{"compound": "tetragonal VMo8", "space_group": "I4/mmm", "method": "PET-OMat-S (machine-learned potential)", "Voigt–Reuss–Hill shear modulus [GPa]": 105.7, "isotropic Young's modulus in the Voigt–Reuss–Hill (VRH) scheme [GPa]": 276.9, "elastic constant C11 [GPa]": 428.4, "elastic constant C12 [GPa]": 149.8, "elastic constant C13 [GPa]": 149.1, "elastic constant C33 [GPa]": 429.8}